CCSD(T)//ωB97X-D3(BJ) run on gas-phase DEA pathway of SeCl(NiPr2) with SeCl⁻ as the ionic fragment and NiPr2 as the neutral fragment (remark: not checked against measurements) finished: thermochemical threshold energy at 0 K = -0.05 eV
r2SCAN+rVV10//rev-vdW-DF2 run on reaction CH* → C* + H* on Co/Si-terminated CoSi(100) precovered with 15.4 Si per nm², slab area 1.17 × 10⁻¹⁴ cm² per cell (remark: the same calculation in rev-vdW-DF2 missed its lab check on clean surfaces' barriers; the surface itself rearranges; the layer rearranges into a higher form than its reference, and a lower one may exist; the slab's lower magnetic state isn't used) finished: reverse activation barrier from the separately adsorbed products = 1.50 eV
TASK on r2SCAN geometries run on Nb_Ga-substituted α-Ga2O3 (R-3c) at an Nb fraction of 1.56% on the Ga site, 6.5×10²⁰ cm⁻³, without spin-orbit coupling, periodic arrangement of neutral dopant atoms, undoped bulk r2SCAN cell dimensions (remark: not checked against measurements) finished: computed mean energy of the majority-spin Nb d level in the gap (above the valence band edge) = 4.47 eV, computed bottom of the majority-spin Nb d level in the gap (above the valence band edge) = 4.47 eV, computed top of the majority-spin Nb d level in the gap (above the valence band edge) = 4.47 eV, filling of the majority-spin Nb d level in the gap = 99 %, share on Nb of the majority-spin Nb d level in the gap = 81 %
r2SCAN on r2SCAN+rVV10 geometries run on m-Hf0.5Zr0.5O2 (-111) slab in vacuum (P21/c, 6 cation layers), Hf and Zr in alternate planes, 2×1 cell, bare, doped with 2 La for Hf and 1 O vacancy per 88 Å² cell, dopants in the outermost cation layer (remark: not checked against measurements) finished: solution energy (taking up hexagonal La2O3 and giving off monoclinic HfO2) = -0.668 eV per La, change on doping in the vacuum-level step (face near the dopants minus far face) = -0.82 eV
rev-vdW-DF2 run on AlH(CH3)2 on Al/Co-terminated CoAl(110) with 3.3 preadsorbed CH2CHCH2 per nm², slab area 0.91 × 10⁻¹⁴ cm² per cell (remark: this method missed its lab check on clean surfaces; an adsorbed state may be short-lived; it may split as it lands) finished: change in adsorption energy from the clean surface (positive if weaker) = 0.17 eV
r2SCAN on HSE06 geometries run on hexagonal germanium dioxide, Al_Ge-V_O complex, charge 0, spin 1/2, about C1 symmetry, nucleus: O with 2 Ge at 1.74 to 1.78 Å, 1.78 Å from the atom with the most spin (remark: in a test radical the isotropic part was over 25% off the all-electron value) finished: isotropic ¹⁷O hyperfine coupling a = -33.0 MHz, axial ¹⁷O hyperfine coupling b (A∥ = a + 2b) = -22.7 MHz
r2SCAN-D4//ωB97X-D3(BJ) run on pre-reaction complex of the gas-phase protolysis VCl4 + CH3CH(CH3)OH → V(CH3CH(CH3)O)Cl3 + HCl, S = 1/2 (remark: not checked against measurements) finished: enthalpy at 298 K relative to the separated reactants = -51.0 kJ/mol
DFT (r2SCAN) run on a-In–Ga–Zn–O with cation ratio In:Ga:Zn = 10:1:1, In atom (bonded to 5 O; 3.89 Å from the defect) at interstitial H (charge -1; as H on metal; nearest metals Zn at 1.9 Å, Ga at 2.0 Å, In at 2.1 Å, In at 3.1 Å and In at 3.1 Å) (remark: not checked against measurements; a learned potential made the glass; usually not the lowest form at this charge; without the cell's charged background, about 0.2 eV higher per unit of positive charge; with the core hole its sign may differ) finished: initial-state In 1s binding-energy shift (relative to its element's mean in the defect-free film) = -0.17 eV, initial-state In 1s binding-energy shift (relative to the same atom without the defect) = -0.10 eV
r2SCAN molecular dynamics run on amorphous SiO2 with 4.1 Si-CH3 per nm², one impact of a neutral 25 eV Ar atom, incident along the normal, aimed at a point 0.1 Å from the middle of the widest gap between the top atoms, on a line that passes 1.83 Å from O 1.7 Å below the top and 1.53 Å from O 2.5 Å below the top, slab at 0 K, depths below the host's highest atom, negative above it (remark: the total energy wasn't well conserved; one trajectory, not a mean; a learned potential made the glass) finished: gain in potential energy (at 38.8 fs) = 7.76 eV, gain in potential energy (at 44.8 fs) = 11.81 eV, gain in potential energy (at 127.3 fs) = 13.10 eV, gain in potential energy (at 286.3 fs) = 9.47 eV, gain in potential energy (at 467.8 fs) = 5.40 eV, gain in potential energy (at 637.3 fs) = 3.72 eV
hybrid DFT (HSE06) run on 4H-silicon carbide, N_C-O_C complex, h and k C sites, moment 0 μB for q = +1 and 1 μB for q = 0, metastable structure for q = +1 (remark: one charge is never the lowest (negative U); such values missed their lab check) finished: relaxation energy (charge +1, from the geometry of charge 0) = 0.99 eV, Huang Rhys factor (charge +1, from the geometry of charge 0) = 22, effective phonon energy (charge +1, along the +1/0 configuration coordinate) = 43 meV, effective phonon energy (charge 0, along the +1/0 configuration coordinate) = 34 meV, emission width at 0 K (hole capture at charge 0) = 0.36 eV
PBEsol ΔSCF on r2SCAN+rVV10 geometries run on clean (111) surface of rhodium, surface Rh atom (bonded to 9 Rh, and to C of the adsorbate; 0.1 Å above the adsorbate-free surface's top heavy atom) beside reacted RuCp2 (split into C5H5Ru (on Rh) and C5H5 (on Rh)), coverage 1.01 × 10¹⁴ cm⁻² (remark: its lab check passed, but had no case like this; other products may be lower) finished: core-level Rh 3d5/2 binding energy (from the Fermi level, calibrated to one measured line) = 307.03 eV, core-level Rh 3d5/2 binding-energy shift (relative to the substrate's own line) = -0.19 eV
harmonic transition-state theory on RPBE//rev-vdW-DF2 run on the reaction SiHCl3* → SiHCl2* + Cl* on Si-terminated CoSi2(111) precovered with 6.3 CH2CHCH2 per nm², 1.12 nm² cell (remark: the surface itself rearranges; the layer rearranges into a higher form than its reference, and a lower one may exist; an adsorbed state may be short-lived; the search may have missed a lower arrangement of the layer; the barrier may be too low, as DFT didn't follow the whole path) finished: log10 of the backward rate constant in s⁻¹ (300 °C, per site at unit coverages) = -14.2
r2SCAN+rVV10 run on clean (0001) surface of ruthenium, band of the C-H stretch of CH3 bonded to N (the 4th highest in wavenumber of 4 such; one mode per cell) at the reacting site after the step Ti(NMe2)4 → Ti(NMe2)3* + NMe2*, computational cell 1.0 nm² in area (remark: such values missed their lab check in r2SCAN+rVV10; the product may have lower forms) finished: harmonic wavenumber = 2782 cm-1, anharmonic wavenumber (Morse estimate) = 2646 cm-1, harmonic wavenumber with D in place of H = 2022 cm-1
DFT (r2SCAN) run on Re at the fcc Cu Σ5 (310)[001] symmetric tilt GB, Cu substitutional site, 2.1 Å off the boundary plane, 1 solute/0.81 nm² (remark: this method missed its lab check) finished: segregation energy from a substitutional site in bulk Cu (negative if bound) = -0.24 eV
ωB97M-V//r2SCAN+rVV10 run on OH/H-terminated Si(100)-(2×1), one of each per dimer, with all OH groups on the same side of the dimer row, reaction O-H* + Sn(NMe2)4 → O-Sn(NMe2)3* + HNMe2 (first ligand exchange), slab model with a 1.18 nm² lateral cell (remark: r2SCAN+rVV10 missed its lab check on barriers; a lower path may exist) finished: activation barrier (from the adsorbed state) = 0.15 eV, transition-state energy (relative to the separated reactants) = -1.05 eV, reverse barrier (from the adsorbed products) = 0.80 eV, overall barrier (largest rise from any state to a later one, desorption included) = 0.56 eV
DFT (r2SCAN) run on amorphous In-Ga-Zn oxide (In:Ga:Zn = 1:3:6), O atom (bonded to 1 In, 1 Ga and 1 Zn; 3.24 Å from the defect) at an O vacancy with one H 2.5 Å away (charge -1; as H on metal; the missing O was bonded to 1 Ga and 2 Zn; the metals nearest to the vacant site are Zn at 1.3 Å, Ga at 1.7 Å, Ga at 2.8 Å, Zn at 2.9 Å and Zn at 3.4 Å) (remark: such values missed their lab check; a learned potential made the glass; metals trap two of the electrons, and in HSE06 such forms are almost never as stable as charge +1) finished: quadrupole coupling C_Q of ¹⁷O = 4.51 MHz, field-gradient asymmetry η = 0.83
hybrid DFT (HSE06) run on Si on Ga's site with added H near the interface of amorphous SiO2 on β-Ga2O3(-201), depth 2.5 Å in β-Ga2O3 (from interface 1) (remark: one site in one model; its depth differs with its charge; not checked against measurements) finished: passivation reaction energy (negative if exothermic) exchanging atoms with H2 molecules (Fermi level at mid-gap of β-Ga2O3) = -1.28 eV
harmonic transition-state theory on RPBE//rev-vdW-DF2 run on the reaction SiH2I2* → SiHI2* + H* on Ni/Si-terminated NiSi(111) precovered with 7.8 Ni per nm², 1.16 nm² cell (remark: the surface itself rearranges; an adsorbate has partly split; an adsorbed state may be short-lived; it may split as it lands; the path may rise further; only an estimate, as no saddle converged; further bonds break past the saddle) finished: log10 of the forward rate constant in s⁻¹ (200 °C) = 9.5, log10 of the forward rate constant in s⁻¹ (300 °C) = 10.1, log10 of the forward rate constant in s⁻¹ (400 °C) = 10.6
r2SCAN on r2SCAN+rVV10 geometries run on In2O3 (amorphous), reaction In-O + NH3 → In-NH2 + H-O of one molecule with one In-O bond, at a 2.15 Å bond chosen for low product energy, attacked In: 6 O, leaving O: 4 In at 95°, 103° and 124° to the bond (remark: barely checked against measurements; a learned potential made the glass; other bonds change too; probably about 0.2 eV too low, to judge by coupled cluster on molecules; the search is unsure in glasses with a metal; leaves out any barrier to the bond's final parting) finished: transition-state energy (relative to the free gas and the empty glass) = 2.02 eV, activation barrier (from the molecule's lowest state beside the bond) = 0.86 eV
DFT (r2SCAN) run on monoclinic ZrO2 in P21/c, Cl on O's site next to Mg on Zr's site, charge +3, on the O site with 3 Zr at 2.05 to 2.16 Å (remark: such values missed their lab check) finished: initial-state O 1s binding-energy shift from the perfect crystal (one atom 3.3 Å from the defect's centre) = 0.74 eV, initial-state O 1s binding-energy shift from the perfect crystal (one atom 3.6 Å from the defect's centre) = 0.80 eV, initial-state O 1s binding-energy shift from the perfect crystal (one atom 3.7 Å from the defect's centre) = 0.79 eV, initial-state O 1s binding-energy shift from the perfect crystal (one atom 3.9 Å from the defect's centre) = 0.96 eV, initial-state O 1s binding-energy shift from the perfect crystal (one atom 4.0 Å from the defect's centre) = 0.51 eV, initial-state O 1s binding-energy shift from the perfect crystal (one atom 4.1 Å from the defect's centre, the lower in value of 2 sorts there) = 0.41 eV
DFT (PBEsol) run on H2S-covered zinc-blende ZnS(110) (one molecule per topmost Zn, degree of dissociation into SH and H equal to 1/3), band of the antisymmetric Hf-Cl stretch of Cl bonded to Hf (one mode per cell) at the reacting site after the step S-H* + HfCl4 → S-HfCl3* + HCl, computational cell 1.2 nm² in area (remark: not checked against measurements; the product may have lower forms; rough, from few k-points) finished: infrared intensity (per cell, summed over both in-plane directions) = 170 km/mol
r2SCAN+rVV10 run on Al(100) slab, initially bare, with S surface coverage of 9.4 atoms per square nanometre, periodic surface cell, 1.27 nm² in area (remark: a rebuilt layer, which a real surface needn't reach; from a provisional projection) finished: mean S-Al ICOHP (added S bonded to 3 Al) = -4.73 eV, mean S-Al bond order ICOBI (added S bonded to 3 Al) = 0.66
optB88-vdW//rev-vdW-DF2 run on SiH2Cl2(ads) on NbSi2(10-12) (Si-term., 3.9 N(CH3)2/nm² preadsorbed), slab area 1.53 × 10⁻¹⁴ cm² per cell (remark: the same calculation in rev-vdW-DF2 missed its lab check on clean surfaces; an adsorbed state may be short-lived; it may split as it lands) finished: adsorption energy (negative if bound) = -0.48 eV
DFT (r2SCAN) run on a-In–Ga–Zn–O with cation ratio In:Ga:Zn = 1:3:2, Zn atom (with a share of the trapped electrons; neighbours O at 1.94, 1.98 and 2.09 Å; nearest metal In at 2.59 Å; 1.91 Å from the defect) at an O vacancy (charge 0; the missing O was bonded to 2 In, 1 Ga and 1 Zn; nearest metals In at 1.8 Å, Zn at 1.9 Å, In at 2.3 Å, Zn at 3.2 Å and Ga at 3.2 Å) (remark: such values missed their lab check; a learned potential made the glass; includes a lasting rearrangement of the glass) finished: quadrupole coupling C_Q of ⁶⁷Zn = 18.3 MHz, field-gradient asymmetry η = 0.23
DD-PBE0 on HSE06 geometries run on diamond (carbon), Be_C-C_i complex, charge -1, spin 1/2, about C1 symmetry, nucleus: C with 3 C at 1.51 to 1.53 Å and 1 Be at 1.65 Å, 2.25 Å from the atom with the most spin (remark: this charge is never the stable one) finished: isotropic ¹³C hyperfine coupling a = 54.1 MHz, axial ¹³C hyperfine coupling b (A∥ = a + 2b) = 6.80 MHz, net spin on the atom (in its Voronoi cell) = 0.060 electrons
DFT (r2SCAN) run on Ga-Zn-O in the amorphous phase (Ga:Zn at. ratio 1:1), Ga atom (bonded to 4 O; 3.34 Å from the defect) at an O vacancy holding one H (charge -1; as H on metal; the missing O was bonded to 2 Ga and 1 Zn; nearest metals Zn at 1.7 Å, Ga at 1.7 Å, Ga at 2.1 Å, Zn at 3.4 Å and Ga at 3.5 Å) (remark: not checked against measurements; a learned potential made the glass; metals trap two of the electrons; without the cell's charged background, about 0.2 eV higher per unit of positive charge; with the core hole its sign may differ) finished: initial-state Ga 1s binding-energy shift (relative to its element's mean in the defect-free film) = 0.11 eV, initial-state Ga 1s binding-energy shift (relative to the same atom without the defect) = -0.01 eV
PBE0-D3(BJ)//ωB97X-D3(BJ) run on gaseous VCl3(NHtBu), name: (tert-butylamido)trichlorovanadium (remark: not checked against measurements; the double hybrid and the other functionals disagree; the ion is at best metastable) finished: adiabatic ionization energy = 8.36 eV
DFT (r2SCAN) run on Ru-doped Σ7 (321)[-111] symmetric tilt grain boundary in fcc Ir, Ir substitutional site, 3.5 Å off the boundary plane, 1 solute/0.83 nm² (remark: this method missed its lab check) finished: segregation energy from a substitutional site in bulk Ir (negative if bound) = 0.03 eV
ωB97M-V//PBE0-D3(BJ) run on gas-phase reaction AlMeCl2(PH3) → AlMeCl2 + PH3 (remark: this method missed its lab check) finished: Gibbs energy of reaction at 298 K and 1 bar = 13 kJ/mol, Gibbs energy of reaction at 500 K and 1 bar = -17 kJ/mol, Gibbs energy of reaction at 700 K and 1 bar = -46 kJ/mol
r2SCAN with HSE06 band edges run on zircon-type ZrSiO4, vanadium substitutional on Si, atoms exchanged with reservoirs of the pure elements (remark: not checked against measurements) finished: formation energy with Fermi level in mid gap = 1.78 eV, most stable charge with Fermi level in mid gap = 1 e
HISS run on a C vacancy near the interface of Al2O3 on 4H-SiC(0001), 1.4 Å into the 4H-SiC from interface 1, the Si face, (0001), of 4H-SiC against Al2O3, at a site bonded to 4 Si (remark: one site in one model; the same calculation in HSE06 missed its lab check) finished: transition level above valence band of 4H-SiC (0/-2) = 3.34 eV
rev-vdW-DF2 run on surface reaction Si2H6* → SiH3SiH2* + H* over IrSi(011), Si-terminated, axes b < a < c, with a preadsorbed Si density of 7.6 per nm², slab area 1.57 × 10⁻¹⁴ cm² per cell (remark: this method missed its lab check on clean surfaces' barriers) finished: activation barrier from the adsorbed reactant = 0.15 eV, reverse activation barrier from the separately adsorbed products = 1.17 eV, energy of the transition state relative to the gas-phase reactant = -0.30 eV